Calculated properties

crystal  space group  case  theory  result
WMoSe2Te2  P3m1  P substituting for Se (next to 3 W), 12.5% P  hybrid DFT (HSE06)  computed gap between filled and empty levels 0.000 eV
moissanite-6H (SiC)  -  P replacing Si (site 3 of 3), 16.7% P doping  PBEsol+D3(BJ)  computed gap between filled and empty levels 0.000 eV
HfZrSi2O8  I-4  P substituting for O (site 1 of 2), 1 in 16  PBE0  computed gap between filled and empty levels 2.504 eV; net spin moment of the cell 1 μB; largest spin moment on one atom 0.297 μB
rhombohedral Co$_{4}$GeSi$_{3}$  R3  Al replacing Co (next to 6 Co, 1 Ge and 6 Si), 1/16 substitution  DFT (PBE)  computed gap between filled and empty levels 0.000 eV
Ga2NP  P3m1  neutral P vacancy (site 1 of 2), 32-atom cell  hybrid DFT (HSE06)  computed gap between filled and empty levels 0.000 eV; largest spin moment on one atom 0.106 μB
trigonal Ga$_{2}$AlP$_{2}$As  P3m1  Sn replacing P (next to 1 Al and 3 Ga), 25% Sn doping  DFT (r2SCAN)  computed gap between filled and empty levels 0.000 eV
monoclinic In$_{3}$GaAl$_{2}$Sb$_{6}$  Cm  -  DFT (LDA)  computed gap between filled and empty levels 0.000 eV
tetragonal W$_{3}$MoO$_{12}$  P4  neutral W vacancy defect (site 3 of 3), supercell size: 32 atoms  DFT (PBEsol)  computed gap between filled and empty levels 0.083 eV
tetragonal AgAuF$_{4}$  I4/mcm  neutral Ag-on-Au antisite defect, supercell size: 24 atoms  HSE06@PBE  computed gap between filled and empty levels 1.579 eV
trigonal Ge  P$\bar{3}$m1  Sn on a lattice site, 1/36 substitution  GFN1-xTB (tight binding)  computed gap between filled and empty levels 0.000 eV
trigonal Hf$_{2}$ZrS$_{3}$Se$_{3}$  P3m1  neutral Se-on-Hf antisite defect (next to 3 S and 3 Se), supercell size: 36 atoms  rev-vdW-DF2  computed gap between filled and empty levels 0.025 eV
trigonal SnPtS$_{2}$Se$_{2}$  P3m1  Sb replacing S (site 2 of 2), 1/8 substitution  HSEsol  computed gap between filled and empty levels 0.000 eV